compound  case  functional  remark  result
gaseous Sc(OH)(OiPr)2  name: hydroxodiisopropoxoscandium  G0W0@ωB97X-D3(BJ)//ωB97X-D3(BJ)  not checked against measurements  negative of the energy of occupied level 1 relative to vacuum, counted from the highest, degenerate levels grouped 9.7 eV; negative of the energy of occupied level 2 relative to vacuum, counted from the highest, degenerate levels grouped 10.1 eV; negative of the energy of occupied level 3 relative to vacuum, counted from the highest, degenerate levels grouped 11.2 eV; negative of the energy of occupied level 4 relative to vacuum, counted from the highest, degenerate levels grouped 12.6 eV; negative of the energy of occupied level 5 relative to vacuum, counted from the highest, degenerate levels grouped 12.8 eV; negative of the energy of occupied level 6 relative to vacuum, counted from the highest, degenerate levels grouped 13.3 eV
gaseous SnCl2(NH2)2  name: diamidodichlorotin  G0W0@ωB97X-D3(BJ)//ωB97X-D3(BJ)  -  negative of the energy of occupied level 1 relative to vacuum, counted from the highest, degenerate levels grouped 10.6 eV
gaseous SiPhF3  name: trifluoro(phenyl)silane  G0W0@ωB97X-D3(BJ)//ωB97X-D3(BJ)  -  negative of the energy of occupied level 1 relative to vacuum, counted from the highest, degenerate levels grouped 9.9 eV; negative of the energy of occupied level 2 relative to vacuum, counted from the highest, degenerate levels grouped 12.1 eV; negative of the energy of occupied level 3 relative to vacuum, counted from the highest, degenerate levels grouped 12.8 eV; negative of the energy of occupied level 4 relative to vacuum, counted from the highest, degenerate levels grouped 13.2 eV; negative of the energy of occupied level 5 relative to vacuum, counted from the highest, degenerate levels grouped 14.4 eV; negative of the energy of occupied level 6 relative to vacuum, counted from the highest, degenerate levels grouped 15.4 eV
gaseous MoF4(OH)  name: tetrafluoro(hydroxo)molybdenum  G0W0@ωB97X-D3(BJ)//ωB97X-D3(BJ)  not checked against measurements  negative of the energy of occupied level 1 relative to vacuum, counted from the highest, degenerate levels grouped 10.2 eV; negative of the energy of occupied level 2 relative to vacuum, counted from the highest, degenerate levels grouped 14.0 eV; negative of the energy of occupied level 3 relative to vacuum, counted from the highest, degenerate levels grouped 14.0 eV; negative of the energy of occupied level 4 relative to vacuum, counted from the highest, degenerate levels grouped 14.3 eV; negative of the energy of occupied level 5 relative to vacuum, counted from the highest, degenerate levels grouped 14.7 eV; negative of the energy of occupied level 6 relative to vacuum, counted from the highest, degenerate levels grouped 14.9 eV